First-principles data

Q: What does MACE-MPA-0 (machine-learned potential) give for HfAu4S4 in #121?
A: The lowest zone-centre optic mode frequency (negative when imaginary) is -39.93 1/cm.

Q: What does PBEsol give for a sheet of GeSb2Se2Te2?
A: The lowest zone-centre optic mode frequency (negative when imaginary) is 37.30 1/cm.

Q: What does Stillinger-Weber (force field) give for ZnHgSeTe in #160 (ε_[0001] = -2%, uniaxial)?
A: The lowest zone-centre optic mode frequency (negative when imaginary) is 56.58 1/cm.

Task: estimate the GFN1-xTB (tight binding) result for SiSn in #51 (ε_[010] = -2%, uniaxial).
Answer: lowest zone-centre optic mode frequency (negative when imaginary) 16.52 1/cm

Q: What does PBEsol give for Al5As4Sb in #119 ((001)-plane biaxial strain: +1%)?
A: The lowest zone-centre optic mode frequency (negative when imaginary) is 57.69 1/cm.

Q: What does vdW-DF-C09 give for InAgCd2 in #216?
A: The lowest zone-centre optic mode frequency (negative when imaginary) is 91.72 1/cm.

Task: estimate the rigid-ion Morse (force field) result for SnGeO4 in #65 (under biaxial strain of +3% in the (001) plane, other dimensions fixed).
Answer: lowest zone-centre optic mode frequency (negative when imaginary) 151.2 1/cm

Task: estimate the PET-OMat-S (machine-learned potential) result for Sn8AuCu in #21.
Answer: lowest zone-centre optic mode frequency (negative when imaginary) 35.68 1/cm

Q: What does PBEsol give for YLuO3 in P-3m1?
A: The lowest zone-centre optic mode frequency (negative when imaginary) is 68.39 1/cm, the average high-frequency dielectric constant is 4.443 and the long-wavelength index of refraction (isotropic average) is 2.108.

Q: What does optB88-vdW give for rock-salt hafnium(III) nitride ((001)-plane biaxial strain: +2.4%)?
A: The lowest zone-centre optic mode frequency (negative when imaginary) is 428.9 1/cm.

Task: estimate the PBEsol result for ZnMgO2 in #166 (ε_[0001] = +2%, uniaxial).
Answer: lowest zone-centre optic mode frequency (negative when imaginary) 99.74 1/cm, average high-frequency dielectric constant 4.140, long-wavelength index of refraction (isotropic average) 2.035 and double refraction (ne − no) -0.026

Task: estimate the SevenNet-l3i5 (machine-learned potential) result for InBPSb in #25.
Answer: lowest zone-centre optic mode frequency (negative when imaginary) 69.39 1/cm

Task: estimate the PBE result for Ru3ZrC in #221.
Answer: lowest zone-centre optic mode frequency (negative when imaginary) 156.7 1/cm

Q: What does PBE+D3(BJ) give for wurtzite aluminium nitride ((10-10)-plane biaxial strain: -0.8%)?
A: The lowest zone-centre optic mode frequency (negative when imaginary) is 236.6 1/cm and the average high-frequency dielectric constant is 4.480.
In experiments on unstrained AlN (P63mc), the electronic permittivity is 4.6.

Task: estimate the GFN1-xTB (tight binding) result for rock-salt InN in Fm-3m (+2.4% biaxial strain in the (001) plane, other dimensions held).
Answer: lowest zone-centre optic mode frequency (negative when imaginary) 208.4 1/cm

Task: estimate the PBEsol result for NbTaCN in #123.
Answer: lowest zone-centre optic mode frequency (negative when imaginary) 125.6 1/cm

Q: What does PBE give for GaInN2 in #156 (pressure: 4 GPa)?
A: The lowest zone-centre optic mode frequency (negative when imaginary) is 103.5 1/cm.

Task: estimate the r2SCAN result for Mg2Pb (dimagnesium plumbide) in #225.
Answer: lowest zone-centre optic mode frequency (negative when imaginary) 176.4 1/cm

Task: estimate the r2SCAN result for AlSc3N4 in #47 (remark: doubtful: two programs disagree under PBEsol).
Answer: lowest zone-centre optic mode frequency (negative when imaginary) -89.81 1/cm

Q: What does PET-OMat-S (machine-learned potential) give for GaBAsSb in Pmm2?
A: The lowest zone-centre optic mode frequency (negative when imaginary) is 86.58 1/cm.

Q: What does PBE give for ZnCdSSe in #156 ((0001)-plane biaxial strain: +0.5%)?
A: The lowest zone-centre optic mode frequency (negative when imaginary) is 45.21 1/cm.

Q: What does WC give for HfScSi in #194?
A: The lowest zone-centre optic mode frequency (negative when imaginary) is 102.3 1/cm.

Q: What does r2SCAN give for auricupride (Cu3Au) (ε = +3% along [001], all other strain components zero)?
A: The lowest zone-centre optic mode frequency (negative when imaginary) is 98.64 1/cm.

Q: What does PBE give for BaSrHf2O6 in P4/mmm?
A: The lowest zone-centre optic mode frequency (negative when imaginary) is 40.61 1/cm.

Q: What does PBE give for Na3ClI2 in #164?
A: The lowest zone-centre optic mode frequency (negative when imaginary) is 42.38 1/cm and the average high-frequency dielectric constant is 3.111.

Task: estimate the PBEsol result for tetragonal lead(II) titanate ((100)-plane biaxial strain: +0.75%).
Answer: lowest zone-centre optic mode frequency (negative when imaginary) 86.82 1/cm

Q: What does vdW-DF-cx give for hexagonal molybdenum monophosphide ((10-10)-plane biaxial strain: -2%)?
A: The lowest zone-centre optic mode frequency (negative when imaginary) is 426.3 1/cm.

Q: What does PET-OMat-S (machine-learned potential) give for Pd2CoFe3 in #156?
A: The lowest zone-centre optic mode frequency (negative when imaginary) is -61.48 1/cm.

Task: estimate the PBEsol result for WC-type tungsten mononitride (under biaxial strain of -2.25% in the (0001) plane, other dimensions fixed).
Answer: lowest zone-centre optic mode frequency (negative when imaginary) 510.5 1/cm

Q: What does SevenNet-l3i5 (machine-learned potential) give for Al2PBi in #166 (with the lattice vectors of Al2PSb)?
A: The lowest zone-centre optic mode frequency (negative when imaginary) is 75.23 1/cm.

Q: What does MACE-MPA-0 (machine-learned potential) give for W2TaCN2 in #156?
A: The lowest zone-centre optic mode frequency (negative when imaginary) is 78.80 1/cm.

Task: estimate the CHGNet 0.3.0 (machine-learned potential) result for HfFe2BaO6 in #123.
Answer: lowest zone-centre optic mode frequency (negative when imaginary) -266.4 1/cm